Calculated properties

Q: What does DFT-PBEsol give for zinc substituting for aluminum (Zn_Al) in ordered In0.6Al0.4P (C2/m) (1 in 6)?
A: The density of states within about 0.4 eV of the Fermi level is 0.446 states/eV per atom.

Task: estimate the r2SCAN+rVV10 result for a neutral nickel-on-palladium antisite defect (Ni_Pd) (next to 4 Ni and 8 Pd) in Pd3Ni (P4/mmm) (32-atom cell, Pd-rich) (remark: doubtful: it includes the strain energy of another functional's geometry).
Answer: defect formation energy 0.3 eV

Q: What does DFT-HSE06 give for NaLiTe (Pnma)?
A: The theoretical band gap is 3.2 eV.

Task: estimate the BEEF-vdW result for a neutral gold-site vacancy (V_Au) in Sr4AuN2I (R-3m) (32-atom cell).
Answer: net spin moment of the cell 1.002 μB and largest spin moment on one atom 0.017 μB